crystal; system; functional; remark; reaction energy (each species adsorbed separately) [eV]
reaction cymene* → cyclo[C(C(CH3)2)CHCHC(CH3)CHCH]* + H* on Ru(10-11); cymene: p-cymene; rev-vdW-DF2; not checked against measurements; -0.56